{"compound": "amorphous InGaZnO4 of low density (5.24 g/cm³)", "system": "O atom (bonded to 1 In, 1 Ga and 2 Zn; to 2 In and 2 Zn without the defect; 2.26 Å from the defect) at an O vacancy (charge +2; the missing O was bonded to 2 Ga and 1 Zn; nearest metals Zn at 2.3 Å, Ga at 2.5 Å, Ga at 2.7 Å, In at 3.3 Å and Ga at 3.8 Å)", "method": "r²SCAN", "remark": "not checked against measurements; a learned potential made the glass; includes a lasting rearrangement of the glass; without the cell's charged background, about 0.2 eV higher per unit of positive charge; with the core hole its sign may differ", "initial-state O 1s binding-energy shift (relative to its element's mean in the defect-free film) [eV]": 0.30, "initial-state O 1s binding-energy shift (relative to the same atom without the defect) [eV]": 0.67}